Calculated properties

Crystal, Space group, System, Method, Remark, Formation energy [eV]
MgZn3Sn2O8, No. 12, "neutral O vacancy (next to 1 Mg, 2 Sn and 1 Zn), 28-atom supercell, elemental reference states", mBEEF, doubtful: it includes the strain energy of another functional's geometry, 4.84